DFT results

According to rev-vdW-DF2, ordered WSe$_{1.5}$S$_{0.5}$ (Cm) has a calculated minimum direct band gap of 1.363 eV.

According to HSE06@PBE, the (10-11) face of Zn$_{2}$CaAs$_{2}$ (P-3m1) (12.9 Å film) has a calculated minimum direct band gap of 1.463 eV.

At the rev-vdW-DF2 level, the (11-20) face of CdPbSeTe (R3m) (8.5 Å film) shows a calculated minimum direct band gap of 1.379 eV.

At the HSE06 level, the (10-10) face of Pb$_{6}$S$_{5}$Se (P-3m1) (10.9 Å film) shows a calculated minimum direct band gap of 1.280 eV.